Formula, System, Method, Remark, log10(k/s⁻¹) from the adsorbed state at 250 °C
"β-Si3N4(0001) with mixed OH/NH termination (6.0 and 6.0 groups per nm², respectively)", "reaction N-H* + Hf(OiPr)4 → N-Hf(OiPr)3* + iPrOH (Hf(OiPr)4 = tetraisopropoxohafnium), 1.50 nm² cell, gas at 10 Pa", transition-state theory on optB88-vdW//r2SCAN+rVV10, r2SCAN+rVV10 missed its lab check on sticking probabilities; a lower path may exist; the slab has a lower form; with estimated vibrations, 1.8